DFT results

## RbPdHBr6 [P-1]
r²SCAN+rVV10 results
electron occupation of the 4p subshell per rubidium atom: 6.0
band center ε_4p − E_VBM of occupied Rb states: -9.60 eV
electron occupation of the 4d subshell per palladium atom: 8.5
band center ε_4d − E_VBM of occupied Pd states: -3.67 eV
electron occupation of the 1s subshell per hydrogen atom: 0.6
band center ε_1s − E_VBM of occupied H states: -6.00 eV

## Rb2MgPu3O12 [P-1]
r²SCAN+U results
electron occupation of the 2p subshell per oxygen atom: 4.5
band center ε_2p − E_VBM of occupied O states: -2.69 eV

## tetragonal Ca-Mg-Ga compound Ca4Mg3Ga [No. 123]
r2SCAN results
electron occupation of the 4s subshell per gallium atom: 1.7
occupied Ga 4s band centre relative to E_F: -5.73 eV
electron occupation of the 4p subshell per gallium atom: 3.1
occupied Ga 4p band centre relative to E_F: -1.32 eV

## Mg5SnO4(BO3)2 [C2/m]
r2SCAN results
electron occupation of the 5s subshell per tin atom: 0.7
band center ε_5s − E_VBM of occupied Sn states: -6.33 eV
electron occupation of the 5p subshell per tin atom: 0.9
band center ε_5p − E_VBM of occupied Sn states: -3.56 eV
electron occupation of the 2p subshell per boron atom: 1.0
band center ε_2p − E_VBM of occupied B states: -4.23 eV

## hexagonal La-Mg-Pd-Pt compound La3Mg3Pd2Pt [No. 189]
r2SCAN results
electron occupation of the 5d subshell per lanthanum atom: 2.4
occupied La 5d band centre relative to E_F: -2.03 eV
electron occupation of the 4f subshell per lanthanum atom: 0.2
occupied La 4f band centre relative to E_F: -1.89 eV
electron occupation of the 4d subshell per palladium atom: 9.3
occupied Pd 4d band centre relative to E_F: -3.37 eV

## triclinic C8H11N3O6S [No. 2]
r²SCAN+rVV10 results
electron occupation of the 2p subshell per carbon atom: 2.6
band center ε_2p − E_VBM of occupied C states: -5.07 eV
electron occupation of the 1s subshell per hydrogen atom: 0.5
band center ε_1s − E_VBM of occupied H states: -7.19 eV
electron occupation of the 2p subshell per oxygen atom: 4.8
band center ε_2p − E_VBM of occupied O states: -3.73 eV

## monoclinic Ca-Ag-Ga compound Ca3Ag3Ga [No. 12]
r2SCAN results
electron occupation of the 4d subshell per silver atom: 9.9
occupied Ag 4d band centre relative to E_F: -5.13 eV
electron occupation of the 4s subshell per gallium atom: 1.6
occupied Ga 4s band centre relative to E_F: -6.11 eV
electron occupation of the 4p subshell per gallium atom: 3.0
occupied Ga 4p band centre relative to E_F: -2.06 eV

## hexagonal TiVGeC [No. 187]
r2SCAN results
electron occupation of the 3d subshell per titanium atom: 2.9
occupied Ti 3d band centre relative to E_F: -2.77 eV
electron occupation of the 3d subshell per vanadium atom: 3.9
occupied V 3d band centre relative to E_F: -2.64 eV
electron occupation of the 4s subshell per germanium atom: 1.5
occupied Ge 4s band centre relative to E_F: -8.94 eV

## orthorhombic BaP6N12H4 [No. 42]
r2SCAN results
electron occupation of the 1s subshell per hydrogen atom: 0.4
band center ε_1s − E_VBM of occupied H states: -7.38 eV

## cubic Hf-Ni-Ga compound Hf6Ni7Ga16 [No. 225]
r2SCAN results
electron occupation of the 5d subshell per hafnium atom: 3.2
occupied Hf 5d band centre relative to E_F: -2.37 eV
electron occupation of the 3d subshell per nickel atom: 8.9
occupied Ni 3d band centre relative to E_F: -2.37 eV
electron occupation of the 4s subshell per gallium atom: 1.0
occupied Ga 4s band centre relative to E_F: -7.40 eV

## monoclinic Y2Mo4Ga3C3 (yttrium molybdenum gallium carbide) [No. 15]
r2SCAN results
electron occupation of the 4p subshell per gallium atom: 2.3
occupied Ga 4p band centre relative to E_F: -3.20 eV
electron occupation of the 2p subshell per carbon atom: 3.1
occupied C 2p band centre relative to E_F: -4.60 eV

## tetragonal Tl2AgF6 (thallium silver fluoride) [No. 136]
r2SCAN results
electron occupation of the 6s subshell per thallium atom: 1.0
occupied Tl 6s band centre relative to E_F: -5.60 eV
electron occupation of the 6p subshell per thallium atom: 0.5
occupied Tl 6p band centre relative to E_F: -5.52 eV
electron occupation of the 4d subshell per silver atom: 9.9
occupied Ag 4d band centre relative to E_F: -1.86 eV

## triclinic (C2H10N2)(C4H2O4) [No. 2]
r²SCAN+rVV10 results
electron occupation of the 2p subshell per nitrogen atom: 4.0
band center ε_2p − E_VBM of occupied N states: -6.78 eV

## tetragonal TiTaC2 (titanium tantalum carbide) [No. 123]
r2SCAN results
electron occupation of the 3d subshell per titanium atom: 2.7
occupied Ti 3d band centre relative to E_F: -3.76 eV
electron occupation of the 5d subshell per tantalum atom: 3.7
electron occupation of the 2p subshell per carbon atom: 3.4
occupied C 2p band centre relative to E_F: -4.23 eV

## tetragonal Sr-Pd-Au-Ga compound SrPdAuGa2 [No. 129]
r2SCAN results
electron occupation of the 4p subshell per gallium atom: 2.3
occupied Ga 4p band centre relative to E_F: -2.79 eV

## monoclinic K2Na3GaBr6 (potassium sodium gallium bromide) [No. 12]
r²SCAN+rVV10 results
electron occupation of the 3p subshell per potassium atom: 6.0
band center ε_3p − E_VBM of occupied K states: -12.61 eV
electron occupation of the 4s subshell per gallium atom: 1.9
band center ε_4s − E_VBM of occupied Ga states: -2.95 eV
electron occupation of the 4p subshell per gallium atom: 0.9
electron occupation of the 4p subshell per bromine atom: 5.7